Simulation summary

* Zr4N4TeSe (C2/m): r²SCAN alloy formation enthalpy from the P63/mmc parent compounds Zr2N2Se and Zr2N2Te 16.96 meV atom⁻¹